DFT results

a-In–Ga–Zn–O with cation ratio In:Ga:Zn = 2:1:2, O atom (bonded to 2 Ga and 2 Zn; 2.47 Å from the defect) at interstitial H (charge +1; as a hydroxyl; nearest metals Ga at 2.3 Å, Zn at 2.5 Å, In at 2.5 Å, Ga at 2.6 Å and Zn at 2.9 Å); HSE06 on r2SCAN geometries (remark: such values missed their lab check; a learned potential made the glass); oxygen-17 quadrupolar coupling C_Q: 2.63 MHz
fluorite-type PtGa<sub>2</sub> in Fm-3m; DFT (r2SCAN) (remark: not checked against measurements); S<sub>F</sub>, summed over both spins: 37.6 Å⁻²; average carrier speed at the Fermi level: 11.9 ×10⁵ m/s; density of states at the Fermi level: 0.356 states/(eV atom)
hexagonal ScRuGe in P-62m, r2SCAN-relaxed structure; r2SCAN with spin–orbit coupling; ballistic conductance per unit area across the (0001) plane: 0.535 ×10¹⁵ S/m²; ballistic conductance per unit area across the (10-10) plane: 0.0549 ×10¹⁵ S/m²; ballistic conductance per unit area across the (11-20) plane: 0.0560 ×10¹⁵ S/m²; ballistic conductance per unit area across the (10-11) plane: 0.464 ×10¹⁵ S/m²
InGaZnO<sub>4</sub> (amorphous, low density, 5.24 g/cm³), Ga atom (bonded to 5 O; 3.53 Å from the defect) at an O vacancy holding one H (charge -1; as H on metal; the missing O was bonded to 1 Ga and 2 Zn; nearest metals Zn at 1.3 Å, Zn at 1.6 Å, Ga at 1.7 Å, In at 3.1 Å and Zn at 3.5 Å); HSE06 on r2SCAN geometries (remark: such values missed their lab check; a learned potential made the glass; metals trap two of the electrons, and in HSE06 such forms are almost never as stable as charge +1); ⁷¹Ga QCC (C_Q): -11.7 MHz
pristine NiAl(110), Ti atom (bonded to 4 N, and to 2 Ni of the surface) of intact adsorbed Ti(NMe2)4, areal coverage of 1.08 per square nanometer; r2SCAN on r2SCAN+rVV10 geometries; initial-state Bader charge of Ti (no core hole): 1.95 e; Bader charge of Ti with the core hole (hole charge included): 1.54 e; Bader electrons gained by the adsorbate upon core-hole creation (overestimates the charge transfer): 1.12
bixbyite indium sesquioxide in Ia-3, V<sub>In</sub>-F<sub>O</sub> pair, charge -1, spin 1/2, on the In site with 6 O at a mean 2.19 Å, about C1 symmetry, nucleus: O with 3 In at 2.10 to 2.11 Å, 2.99 Å from the atom with the most spin; r2SCAN on HSE06 geometries (remark: this charge is never the stable one; in a test radical the isotropic part was over 25% off the all-electron value); isotropic hyperfine parameter a for ¹⁷O: -9.74 MHz; uniaxial hyperfine constant b of the oxygen-17 nucleus (A∥ = a + 2b): -9.16 MHz
TiO<sub>2</sub>:Dy (rutile, 2 Dy_Ti + 1 V_O in 16 f.u.), lowest-energy arrangement identified, zero stress, space group P1, ideal rutile cell setting with a ≤ b; r2SCAN+rVV10 (remark: this method missed its lab check; the rutile cell is partly reconstructed; the rutile cell can't hold a distortion that may lower it; the cell is polar, so this may be a frozen ferroelectric's response; undoped rutile TiO2 comes out much too soft); soft-mode frequency along the a axis: 59 cm-1; soft-mode frequency along the b axis: 66 cm-1; frequency of the soft mode polarized along c: 59 cm-1; soft-mode share of the a-axis lattice permittivity: 0.09; relative contribution of the soft mode to the lattice dielectric constant along b: 0.14; fraction of the c-axis ionic permittivity due to the soft mode: 0.33
a-GaZnO (Ga:Zn = 2:1), 96 O atoms, defect-free, melt-quenched sample 2; DFT (r2SCAN) (remark: not checked against measurements; a learned potential made the glass); σ of the initial-state O 1s CLS over atoms: 0.43 eV; lowest initial-state O 1s BE shift relative to the site average: -1.23 eV; maximum ΔE<sub>B</sub>(O 1s) (initial-state, relative to the atoms' mean): 0.93 eV
amorphous In-Ga-Zn oxide (In:Ga:Zn = 2:1:1), In atom (bonded to 6 O; 3.83 Å from the defect) at an O vacancy (charge +2; the missing O was bonded to 1 In, 1 Ga and 2 Zn; nearest metals Zn at 1.9 Å, Ga at 2.0 Å, In at 2.0 Å, Zn at 2.7 Å and Zn at 3.7 Å); DFT (r2SCAN) (remark: not checked against measurements; a learned potential made the glass; includes a lasting rearrangement of the glass; without the cell's charged background, about 0.2 eV higher per unit of positive charge; with the core hole its sign may differ); initial-state ΔBE(In 1s) vs. the In mean in the defect-free film: 0.11 eV; initial-state contribution to the In 1s binding energy shift, referenced to the same atom with no defect present: -0.08 eV
an isolated pair of neutral As and Sb atoms, lowest electronic state found, head-on collision, by centre-of-mass energy; scalar-relativistic ωB97M-V (remark: not checked against measurements); minimum internuclear distance at a collision energy of 1 eV: 1.843 Å; minimum internuclear distance at a collision energy of 3 eV: 1.774 Å; minimum internuclear distance at a collision energy of 10 eV: 1.626 Å; minimum internuclear distance at a collision energy of 30 eV: 1.417 Å; minimum internuclear distance at a collision energy of 100 eV: 1.142 Å; minimum internuclear distance at a collision energy of 300 eV: 0.904 Å
TiF<sub>4</sub> on Si-precovered (8.8 nm⁻²), Si-terminated C54-TiSi<sub>2</sub>(111), A = 1.36 nm²; rev-vdW-DF2; maximum Ti–F bond distance in the adsorbate: 1.78 Å
regular O atom near the a-HfO<sub>2</sub>/a-In<sub>3</sub>GaZn<sub>2</sub>O<sub>8</sub> interface, 3.9 Å into the amorphous In3GaZn2O8 from interface 2, total charge +1, reaction: O-H → H on another O, sought towards the channel's middle; hybrid DFT (HSE06) (remark: one path at one site in one model; the products have a lower arrangement; not checked against measurements); barrier height for the reverse reaction: 1.09 eV; ΔE<sub>rxn</sub>: -0.87 eV